near-interface V_O for SiO<sub>2</sub> on the polar c-plane faces of 4H-SiC, 3.5 Å into the amorphous SiO2 from interface 1, the Si face, (0001), of 4H-SiC against SiO2, total charge 0, reaction: Si-Si + a free H atom → Si• + H-Si, or a bridge of H by HISS + transition-state theory with a kT/h prefactor (remark: one path at one site in one model; the products have a lower arrangement; not checked against measurements) => base-10 logarithm of the reverse rate constant (s⁻¹) including zero-point energy at 125 °C -13.3, base-10 logarithm of the reverse rate constant (s⁻¹) including zero-point energy at 400 °C -2.3